r2SCAN meta-GGA predicts that Mg2ZnO3 (magnesium zinc oxide) (space group Cmc2_1) has a volume of 11.8 Å³ per atom.